Task: estimate the r²SCAN+rVV10 with PBEsol's Born charges and ε∞ result for rutile TiO2 with 2 N_O + 1 V_O per 8 f.u. (stress-free orthorhombic cell (Imm2), most stable ordering examined, axes of the rutile prototype with a ≤ b, constant-strain values for one domain at 0 K) (remark: this method missed its lab check; undoped rutile TiO2 comes out much too soft).
Answer: large-signal ε_r (E ∥ c, ±1 MV/cm) 85.6, change in c-axis polarization from 0 to 1 MV/cm 7.49 μC/cm² and stored energy density U under an electric field of 1 MV/cm along c 3.67 J/cm³

Task: estimate the r²SCAN+rVV10 result for the reaction O-TiCl3* + H2O → O-TiCl2(OH)* + HCl (co-reactant's ligand exchange; following O-H* + TiCl4 → O-TiCl3* + HCl; the grafted Ti is bonded to one O and one OH of the surface) on OH-covered a-InGaZnO4 with 6.9 OH nm⁻² (periodic surface cell, 1.16 nm²) (remark: this method missed its lab check on barriers; one patch of a glass that a learned potential made).
Answer: surface reaction barrier from the adsorbed reactant, E_act 0.67 eV, ΔE‡ measured from the infinitely separated reactants -0.22 eV, E_b,rev referenced to the adsorbed products 0.19 eV and energetic span δE, max(E_j − E_i) with state j after state i, desorption included 0.89 eV